We ran HSE06 on Ruddlesden–Popper Ba<sub>3</sub>Zr<sub>2</sub>O<sub>7</sub> (remark: or more) and found that its electron mass in HSE06, in the heaviest direction is 50 mₑ. When La<sub>4</sub>AgO<sub>7</sub> (space group P-1) (carriers: electrons) is calculated with HSE06 (remark: or more, without spin-orbit coupling), the electron mass in HSE06, in the heaviest direction is 50 mₑ. We ran HSE06 on Ba<sub>8</sub>Ti<sub>3</sub>Nb<sub>4</sub>O<sub>24</sub> (space group P3m1) (remark: or more) and found that its electron mass in HSE06, in the heaviest direction is 50 mₑ. We ran HSE06 on PrTi6Sb7O24 (space group P1) (remark: or more, without spin-orbit coupling) and found that its electron mass in HSE06, in the heaviest direction is 50 mₑ. We ran HSE06 on Sr<sub>8</sub>PtSi<sub>2</sub>O<sub>14</sub> (space group C2) (remark: or more) and found that its electron mass in HSE06, in the heaviest direction is 50 mₑ. When PbTi<sub>3</sub>O<sub>7</sub> (space group P2<sub>1</sub>/m) is calculated with HSE06 (remark: or more), the electron mass in HSE06, in the heaviest direction is 50 mₑ.